{"compound": "trigonal Ga8P3Sb5", "space_group": "P3m1", "method": "PET-OMAD-S (machine-learned potential)", "B0 [GPa]": 57}
{"compound": "orthorhombic CuW4MoTa6", "space_group": "Imm2", "method": "EAM (force field)", "B0 [GPa]": 208}
{"compound": "Ge6SSe2Te3", "space_group": "C2/m", "method": "PET-OMat-S (machine-learned potential)", "B0 [GPa]": 51}
{"compound": "La6O6SeS2", "space_group": "P-31m", "method": "r2SCAN", "B0 [GPa]": 102}
{"compound": "trigonal WNbS3Se", "space_group": "P3m1", "method": "r²SCAN+D3(BJ)", "B0 [GPa]": 57}
{"compound": "trigonal Mo2V", "space_group": "P-3m1", "method": "PET-OMat-S (machine-learned potential)", "B0 [GPa]": 231}
{"compound": "cubic YB12", "space_group": "Fm-3m", "method": "r2SCAN", "B0 [GPa]": 223}
{"compound": "tetragonal MoZr3CN3", "space_group": "P4/mmm", "method": "MACE-MPA-0 (machine-learned potential)", "B0 [GPa]": 287}
{"compound": "tetragonal LaKCl4", "space_group": "P4/mmm", "system": "keeping the KLaBr4 lattice", "method": "HSE06", "B0 [GPa]": 13}
{"compound": "tetragonal Pt4CoFe3", "space_group": "P4/mmm", "method": "EAM (force field)", "B0 [GPa]": 218}
{"compound": "tetragonal Ir6FeW", "space_group": "P4/mmm", "method": "PBEsol", "B0 [GPa]": 350}
{"compound": "cubic MoV4Ti", "space_group": "F-43m", "method": "PET-OMat-S (machine-learned potential)", "B0 [GPa]": 172}
{"compound": "tetragonal Mo2V2TaSi10", "space_group": "I4/mmm", "method": "MACE-MPA-0 (machine-learned potential)", "B0 [GPa]": 224}
{"compound": "monoclinic AsSeI", "space_group": "C2/m", "method": "rVV10", "B0 [GPa]": 24}
{"compound": "Ga3VO7", "space_group": "R3m", "method": "PET-MAD-S 1.6 (machine-learned potential)", "B0 [GPa]": 147}
{"compound": "trigonal IrSeF", "space_group": "P3m1", "method": "HSE06+D3", "B0 [GPa]": 48}